Formula	Case	Theory	Remark	Mean internuclear distance r of the bonds taking part in the stretch [angstrom]
α-cristobalite SiO2(101) with 4.9 single silanols per nm²	band of the Si-O stretch of OH bonded to Si (one mode per cell) at the reacting site after the step O-H* + Ir(EtCp)(cod) → O-Ir(cod)* + EtCpH (cod = 1,5-cyclooctadiene), 1.6 nm² cell	rev-vdW-DF2	the product may have lower forms	1.641